{"compound": "TaGeBi", "space_group": "P4/nmm", "method": "PET-OMat-S (machine-learned potential)", "elastic stiffness coefficient c44 [GPa]": 78.20, "ν_VRH": 0.263, "longitudinal sound speed in the polycrystalline material [km s⁻¹]": 3.988, "aggregate shear-wave velocity V_S [km s⁻¹]": 2.261, "elastic-constant Debye temperature T_D [K]": 272.2}